| Compound | Space group | Functional | Result |
|---|---|---|---|
| Zn2ZrGe | I4/mmm, No. 139 | DFT (r2SCAN) | zz component of the Zr electric-field-gradient tensor in its principal axis system -1.31 ×10²¹ V/m²; (Vxx − Vyy)/Vzz at the Zr site 0.00; Zr quadrupolar coupling constant CQ (absolute value) 5.60 MHz; highest nuclear quadrupole resonance frequency of zirconium 1.68 MHz; zz component of the Ge electric-field-gradient tensor in its principal axis system -12.2 ×10²¹ V/m²; (Vxx − Vyy)/Vzz at the Ge site 0.00 |
| Sc6Mg5Ga | Cmmm | DFT (r2SCAN) | zz component of the Ga electric-field-gradient tensor in its principal axis system 0.73 ×10²¹ V/m²; (Vxx − Vyy)/Vzz at the Ga site 0.17; Ga quadrupolar coupling constant CQ (absolute value) 3.03 MHz; highest nuclear quadrupole resonance frequency of gallium 1.52 MHz |
| Ca2SrP2 | P-3m1, No. 164 | r2SCAN+rVV10 | zz component of the Sr electric-field-gradient tensor in its principal axis system 0.32 ×10²¹ V/m²; (Vxx − Vyy)/Vzz at the Sr site 0.00; Sr quadrupolar coupling constant CQ (absolute value) 2.37 MHz; highest nuclear quadrupole resonance frequency of strontium 0.395 MHz; zz component of the Ca electric-field-gradient tensor in its principal axis system 1.62 ×10²¹ V/m²; (Vxx − Vyy)/Vzz at the Ca site 0.00 |
| AgRh2Zr2 | P4/mbm, No. 127 | DFT (r2SCAN) | zz component of the Zr electric-field-gradient tensor in its principal axis system 5.05 ×10²¹ V/m²; (Vxx − Vyy)/Vzz at the Zr site 0.60; Zr quadrupolar coupling constant CQ (absolute value) 21.5 MHz; highest nuclear quadrupole resonance frequency of zirconium 6.07 MHz; zz component of the Rh electric-field-gradient tensor in its principal axis system 6.03 ×10²¹ V/m²; (Vxx − Vyy)/Vzz at the Rh site 0.79 |
| C6H4Cl2CoN2 | Pnma, No. 62 | r2SCAN+rVV10 | zz component of the Co electric-field-gradient tensor in its principal axis system 10.5 ×10²¹ V/m²; (Vxx − Vyy)/Vzz at the Co site 0.41; Co quadrupolar coupling constant CQ (absolute value) 107 MHz; highest nuclear quadrupole resonance frequency of cobalt 22.5 MHz |
| Mg14SnBi | Amm2 | DFT (r2SCAN) | zz component of the Sn electric-field-gradient tensor in its principal axis system 12.8 ×10²¹ V/m²; (Vxx − Vyy)/Vzz at the Sn site 0.20; zz component of the Bi electric-field-gradient tensor in its principal axis system 21.4 ×10²¹ V/m²; (Vxx − Vyy)/Vzz at the Bi site 0.41; Bi quadrupolar coupling constant CQ (absolute value) 218 MHz; highest nuclear quadrupole resonance frequency of bismuth 35.9 MHz |
| Sc3Mg2Pd | Cmmm | DFT (r2SCAN) | zz component of the Pd electric-field-gradient tensor in its principal axis system -3.75 ×10²¹ V/m²; (Vxx − Vyy)/Vzz at the Pd site 0.41; Pd quadrupolar coupling constant CQ (absolute value) 59.8 MHz; highest nuclear quadrupole resonance frequency of palladium 17.4 MHz |
| ZnAuLa2 | Pmma, No. 51 | DFT (r2SCAN) | zz component of the Zn electric-field-gradient tensor in its principal axis system -0.45 ×10²¹ V/m²; (Vxx − Vyy)/Vzz at the Zn site 0.89; Zn quadrupolar coupling constant CQ (absolute value) 1.32 MHz; highest nuclear quadrupole resonance frequency of zinc 0.355 MHz |
| GaIrY2 | P4/mmm, No. 123 | DFT (r2SCAN) | zz component of the Y electric-field-gradient tensor in its principal axis system 5.05 ×10²¹ V/m²; (Vxx − Vyy)/Vzz at the Y site 0.69; zz component of the Ga electric-field-gradient tensor in its principal axis system -1.81 ×10²¹ V/m²; (Vxx − Vyy)/Vzz at the Ga site 0.00; Ga quadrupolar coupling constant CQ (absolute value) 7.46 MHz; highest nuclear quadrupole resonance frequency of gallium 3.73 MHz |
| NiAuAl4 | P4/mmm | DFT (r2SCAN) | zz component of the Al electric-field-gradient tensor in its principal axis system -1.40 ×10²¹ V/m²; (Vxx − Vyy)/Vzz at the Al site 0.91; Al quadrupolar coupling constant CQ (absolute value) 4.95 MHz; highest nuclear quadrupole resonance frequency of aluminum 1.33 MHz |
| Al2Pd4Sc3 | P-3m1, No. 164 | DFT (r2SCAN) | zz component of the Al electric-field-gradient tensor in its principal axis system -0.38 ×10²¹ V/m²; (Vxx − Vyy)/Vzz at the Al site 0.00; Al quadrupolar coupling constant CQ (absolute value) 1.36 MHz; highest nuclear quadrupole resonance frequency of aluminum 0.408 MHz |
| h-indium manganite | P6_3cm, No. 185 | r2SCAN+U | zz component of the Mn electric-field-gradient tensor in its principal axis system 4.91 ×10²¹ V/m²; (Vxx − Vyy)/Vzz at the Mn site 0.04; Mn quadrupolar coupling constant CQ (absolute value) 39.2 MHz; highest nuclear quadrupole resonance frequency of manganese 11.8 MHz |
| YCsSeS | P6_3mc, No. 186 | r2SCAN+rVV10 | zz component of the Se electric-field-gradient tensor in its principal axis system 0.39 ×10²¹ V/m²; (Vxx − Vyy)/Vzz at the Se site 0.00; zz component of the S electric-field-gradient tensor in its principal axis system -0.56 ×10²¹ V/m²; (Vxx − Vyy)/Vzz at the S site 0.00; S quadrupolar coupling constant CQ (absolute value) 0.943 MHz; highest nuclear quadrupole resonance frequency of sulfur 0.472 MHz |
| Ho2Cu2In | P4/mbm | DFT (r2SCAN) | zz component of the Cu electric-field-gradient tensor in its principal axis system 4.53 ×10²¹ V/m²; (Vxx − Vyy)/Vzz at the Cu site 0.76; Cu quadrupolar coupling constant CQ (absolute value) 24.1 MHz; highest nuclear quadrupole resonance frequency of copper 13.2 MHz; zz component of the In electric-field-gradient tensor in its principal axis system 9.98 ×10²¹ V/m²; (Vxx − Vyy)/Vzz at the In site 0.00 |
| Mo2La2N5 | P4/mmm, No. 123 | DFT (r2SCAN) | zz component of the Mo electric-field-gradient tensor in its principal axis system 14.3 ×10²¹ V/m²; (Vxx − Vyy)/Vzz at the Mo site 0.00; Mo quadrupolar coupling constant CQ (absolute value) 7.59 MHz; highest nuclear quadrupole resonance frequency of molybdenum 2.28 MHz |
| OsFeRbO6 | P312, No. 149 | r2SCAN+U | zz component of the O electric-field-gradient tensor in its principal axis system 5.32 ×10²¹ V/m²; (Vxx − Vyy)/Vzz at the O site 0.68; O quadrupolar coupling constant CQ (absolute value) 3.29 MHz; highest nuclear quadrupole resonance frequency of oxygen 0.918 MHz |